DFT results

Task: estimate the RPBE//r2SCAN+rVV10 result for the etch step *NbO + *F → NbOF(g) (the Nb is an adatom, and takes F from the terrace) on Nb(110) with 0.8×10¹⁴ cm⁻² F adsorbed on the terrace (in-plane supercell area: 1.23 nm2) (remark: not checked against measurements; a higher saddle may lie on the way; its electronic state is in doubt).
Answer: E$_a$ 0.30 eV

Q: What does optB88-vdW//rev-vdW-DF2 give for the elementary step Al(Me-amd)(C$_2$H$_5$)* → Al(C$_2$H$_5$)* + Me-amd* on the Al/Ru-terminated RuAl (110) facet (Me-amd: N,N'-dimethylacetamidinate) (remark: this method puts whole depositions too far uphill)?
A: The energy change of the surface reaction, each species adsorbed on its own is 0.09 eV.